crystal & space group & system & method & remark & result \\
\hline
YNi₄As₂ & P4₂/mnm, #136 & geometry optimized at the r²SCAN level & HSE06 + Boltzmann transport with a constant relaxation time & the same calculation in r2SCAN missed its lab check on Hall coefficients for a constant mean free path; a component's sign depends on the scattering that is assumed & ordinary weak-field Hall coefficient at 295 K (negative if electron-like) (field along a) 3.19 ×10⁻¹⁰ m³/C; ordinary weak-field Hall coefficient at 295 K (negative if electron-like) (field along c) 6.93 ×10⁻¹⁰ m³/C; ordinary weak-field Hall coefficient at 295 K (negative if electron-like) (averaged over directions) 4.43 ×10⁻¹⁰ m³/C \\
hafnium silicate & I4₁/amd, #141 & Mgᵢ & DD-RSH-CAM & a lower state may be missing; the carriers may be the host's own; this method missed its lab check & transition level above valence band (+2/0) 6.57 eV; transition level below conduction band (+2/0) 2.29 eV \\
the second intermediate in the aqueous cleavage of the Si-O bond of SiF3-OSi(OSiH3)3 (a cluster model of SiO2) by H3PO4 & - & 3 further explicit waters, etchant at 1 mol/L, associative path; at this point: adduct & B3LYP-D4/C-PCM & - & Si-O distance (bond to the leaving group) 1.897 Å \\
La3Cu4P4O2 & I4/mmm & r2SCAN structure & DFT-r2SCAN & - & product ρλ of resistivity and mean free path (constant mean free path, along a) 24.2 ×10⁻¹⁶ Ω m²; product ρλ of resistivity and mean free path (constant mean free path, along c) 138 ×10⁻¹⁶ Ω m²; product ρλ of resistivity and mean free path (constant mean free path, from the conductivity's mean over directions) 33.3 ×10⁻¹⁶ Ω m² \\
L21 Cu₂ZrIn & - & geometry optimized at the r²SCAN level & LAK & - & mean Fermi velocity 7.37 ×10⁵ m/s \\
pseudomorphic Pt on monolayer WSe2 & - & 3 monolayers & r²SCAN+rVV10 & - & work function 4.90 eV; shortest distance from the first layer to substrate Se 2.50 Å; Bader charge per atom of the first layer -0.09 e; magnitude of the top layer's Hirshfeld spin moment per atom 0.00 μB; top layer's d-band centre relative to the Fermi level -2.07 eV \\
CH₂C(CH₂)N adsorbed on (111)-oriented NiSi with Ni/Si termination after predeposition of 13.0 Si atoms/nm² & - & A = 1.16 nm² & rev-vdW-DF2 & - & net Bader charge on the adsorbate -2.15 e; work function change on adsorption -0.19 eV; highest harmonic wavenumber of the adsorbate 3147 cm-1 \\
reaction of TaCl₅(g) with 5 AlI₃(g) to give Ta(s), 5 AlClI₂(g) and 5/2 I2(g) & - & - & optB88-vdW//rev-vdW-DF2 & this method missed its lab check, putting depositions too far uphill & electronic reaction energy 3.70 eV; reaction free energy with each gas at 1 bar (200 °C) 2.55 eV; reaction free energy with each gas at 1 bar (300 °C) 2.32 eV; reaction free energy with each gas at 1 bar (400 °C) 2.09 eV \\
brookite titanium dioxide & Pbca, #61 & - & r²SCAN+rVV10//rev-vdW-DF2 & not checked against measurements & harmonic free energy of formation at 200 °C (from solid Ti and O2 gas at 1 bar) -3.073 eV/atom; harmonic free energy of formation at 300 °C (from solid Ti and O2 gas at 1 bar) -3.011 eV/atom; harmonic free energy of formation at 400 °C (from solid Ti and O2 gas at 1 bar) -2.949 eV/atom \\
MnP-type palladium monosilicide & Pnma, #62 & geometry optimized at the r²SCAN level, axis convention b < a < c & LAK + Boltzmann transport with a constant mean free path & the same calculation in r2SCAN missed its lab check & ordinary weak-field Hall coefficient at 295 K (negative if electron-like) (field along a) 0.690 ×10⁻¹⁰ m³/C; ordinary weak-field Hall coefficient at 295 K (negative if electron-like) (field along b) -3.78 ×10⁻¹⁰ m³/C; ordinary weak-field Hall coefficient at 295 K (negative if electron-like) (field along c) 0.155 ×10⁻¹⁰ m³/C; ordinary weak-field Hall coefficient at 295 K (negative if electron-like) (averaged over directions) -0.979 ×10⁻¹⁰ m³/C \\
hydrogen interstitial (H_i) in amorphous In-Ga oxide with In:Ga = 1:5 & - & averaged over sites & DFT-HSE06 & a learned potential made the glass; not checked against measurements; the RPA puts such levels lower in energy; some of its traps are shallow in r2SCAN, and may ionise in a larger cell & transition level below conduction band (+1/-1) -0.36 eV; transition level below conduction band (+1/-1, after any downhill hop at each charge) -0.38 eV \\
polar orthorhombic (Pca21) HfO2 with Al on 6.25% of the cation sites and compensating vacancies on 1.56% of the O sites & - & clamped to the polar phase's (111) plane at +3% biaxial strain, in its own lowest orientation, one quasi-random Hf30Al2O63 cell & r²SCAN+rVV10 & the best-oriented polar phase is strongly distorted & volume per cation site 33.66 Å³; mean in-plane stress (positive if tensile) 6.8 GPa \\
aqueous species Si(C₂H₄NO₂)(OH)₄⁻ & - & trigonal bipyramidal, singlet, ligand bound by 1 amine N; ligand, in any protonation state: glycinate & B3LYP-D4/C-PCM with 12 explicit outer waters & - & mean bond length from Si to the ligand's amine N 2.045 Å; mean bond length from Si to hydroxide 1.690 Å; number of hydrogen bonds donated to the outer waters 3; number of hydrogen bonds accepted from the outer waters 7 \\
interstitial Cl in loosely packed, low-density amorphous InGaZnO₄ (4.75 g/cm³) & - & site with chloride when q = -1, Cl–In bond lengths 2.56 and 2.74 Å, n-type limit with EF at the CBM, vs. 1/2 Cl₂ & HISS & a learned potential made the glass; not checked against measurements; one site in one model & formation energy (charge -1) -2.33 eV \\
a shorted capacitor of wurtzite Al0.67Sc0.33N (0001) between Pt(111) electrodes & - & 8 cation planes thick, ordered alloy with zigzag chains of the rarer cation, fcc Pt strained to fit the film, abrupt single-domain model, with 1/3 N added for each outermost cation at its top interface, polarized toward the top interface & RPBE on r²SCAN+rVV10 geometries & the same calculation in HSE06 missed its lab check & electron barrier (interface that the polarization points away from) 1.61 eV; electron barrier (interface that the polarization points toward) 1.94 eV; hole barrier (interface that the polarization points away from) 1.36 eV; hole barrier (interface that the polarization points toward) 1.02 eV \\
rutile TiO2 with 1 Dy for Ti and 1 Ta for Ti in 8 formula units & - & lowest arrangement found, stress-free, space group Cm & r²SCAN+rVV10 & not checked against measurements & effective coordination number of Dy 6; largest displacement of Dy from its ideal site 0.01 Å; mean bond length of Ta 1.980 Å; shortest bond of Ta 1.941 Å; effective coordination number of Ta 5.9; largest displacement of Ta from its ideal site 0.09 Å \\
amorphous In-Ga-Zn-O (In:Ga:Zn = 1:1:4) & - & O atom (bonded to 1 In and 2 Zn; to 1 In and 3 Zn without the defect; 1.64 Å from the defect) at interstitial H (charge +1; as a hydroxyl; nearest metals Zn at 2.4 Å, Zn at 2.4 Å, Zn at 2.5 Å, Zn at 2.7 Å and Zn at 2.8 Å) & DFT-r2SCAN & such values missed their lab check; a learned potential made the glass; the sign means little, as η is near 1 & quadrupole coupling C_Q of ¹⁷O 4.07 MHz; field-gradient asymmetry η 0.98 \\
surface reaction TiCl₃(a) → TiCl₂(a) + Cl(a) on the Si termination of TiSi(210) (unit cell axes b < c < a) & - & - & RPBE//rev-vdW-DF2 & this method puts whole depositions too far uphill & reaction energy (each species adsorbed separately) 0.28 eV \\
4H-SiC (P63mc) doped with arsenic to 1.3×10²¹ cm⁻³ (2.78% of the silicon sites) & - & periodically repeated neutral dopants, k site coordinated by 4 C, r2SCAN lattice constants of the pristine host, site symmetry 3m, no SOC & LAK on r²SCAN geometries & not checked against measurements; another form is close in energy, and other methods may prefer it & shift of the valence band edge on doping (aligned at the host's cores) -0.042 eV; spectral weight kept by the valence band edge 99 %; share of the valence band edge on As 0.4 %; shift of the conduction band edge on doping (aligned at the host's cores) -0.095 eV; spectral weight kept by the conduction band edge 99 %; share of the conduction band edge on As 3.9 % \\
Li-substituted wurtzite Zn₀.₆₇Mg₀.₃₃O, 8.33% on cation sites, with 4.17% of O sites vacant to compensate & - & stress-free, Zn₂₈Mg₁₆Li₄O₄₆ SQS supercell, one configuration, monodomain & DFT (LDA) & the same calculation in r2SCAN+rVV10 missed its lab check & piezoelectric constant d33 17.2 pm/V; piezoelectric constant d31 -7.7 pm/V; piezoelectric constant d15 -12.0 pm/V; piezoelectric constant d33,f of a clamped film (along c) 8.54 pm/V \\
gaseous MoCl4(OiPr)⁺ & - & singlet, cation of: tetrachloro(isopropoxo)molybdenum & ωB97X-D3(BJ) & the ion is at best metastable & zero-point energy 2.867 eV \\
reaction MoCl4* + Si* → MoCl3* + SiCl* on Si-terminated hexagonal MoSi2(10-11) & - & - & RPBE//rev-vdW-DF2 & the surface itself rearranges & activation barrier from the separately adsorbed reactants 0.57 eV \\
gas-phase reaction Sn(OMe)4 + H2S → Sn(OMe)3(SH) + MeOH & - & - & transition-state theory on CCSD(T)//PBE0-D3(BJ) & not checked against measurements; the reactants first form a complex; the barrier from the reactants' complex may be much higher & log10 of the rate per molecule in s⁻¹ under 100 Pa of the co-reactant (200 °C) 1.4; log10 of the rate per molecule in s⁻¹ under 100 Pa of the co-reactant (300 °C) 1.5; log10 of the rate per molecule in s⁻¹ under 100 Pa of the co-reactant (400 °C) 1.7 \\
Si(100)-(2×1):F with one F on each dimer atom & - & etch step (*Si)2(*SiF)SiF + H(g) → (*Si)(*SiF)SiHF + *Si• (H• breaking the Si-Si back bond), cell area 1.18 nm² & HSE06-D3(BJ)//r²SCAN+rVV10 with a CCSD(T) cluster correction & not checked against measurements & reaction energy (from the separated reactants to the product) -1.02 eV \\